We ran r2SCAN meta-GGA on RbYTeSe in R3m, no. 160 and found that its mass density is 4.65 g/cm³, its energy above the convex hull of competing phases is 15 meV atom⁻¹ and its cohesive energy (E$_{coh}$) is 4.25 eV atom⁻¹.
We ran r2SCAN meta-GGA on Tl$_{3}$Ta$_{24}$S$_{16}$ in P-1, no. 2 and found that its mass density is 10.69 g/cm³, its energy above the convex hull of competing phases is 37 meV atom⁻¹, its cohesive energy (E$_{coh}$) is 6.47 eV atom⁻¹ and its total DOS at the Fermi energy is 0.19 per eV per atom.
When alpha-P$_{4}$S$_{4}$ is calculated with r2SCAN+rVV10, the mass density is 2.26 g/cm³, the energy above the convex hull of competing phases is 24 meV atom⁻¹ and the cohesive energy (E$_{coh}$) is 3.47 eV atom⁻¹. Experiment gives P4S4 (C2/c) a density of 2.22 g/cm³ (α, 290 K, monoclinic).
We ran r2SCAN+rVV10 on Y$_{2}$Mg$_{3}$ONSe$_{3}$Br in P2$_{1}$/m, no. 11 and found that its mass density is 4.62 g/cm³, its energy above the convex hull of competing phases is 53 meV atom⁻¹ and its cohesive energy (E$_{coh}$) is 4.86 eV atom⁻¹.